{"compound": "tetragonal BaMn2As2 (barium manganese arsenide)", "space_group": "I4/mmm, tetragonal", "method": "GGA-PBEsol", "net magnetic moment [μB/atom]": 0.00}